First-principles data

Q: What does PET-MAD-S 1.6 (machine-learned potential) give for HfTaGaC (P-3m1, No. 164)?
A: The shear modulus (Hill average) is 105.9 GPa, the Young's modulus (Hill average) is 260.3 GPa, the elastic constant C11 is 276.8 GPa, the elastic constant C12 is 83.33 GPa, the elastic constant C13 is 106.2 GPa and the elastic constant C33 is 299.3 GPa.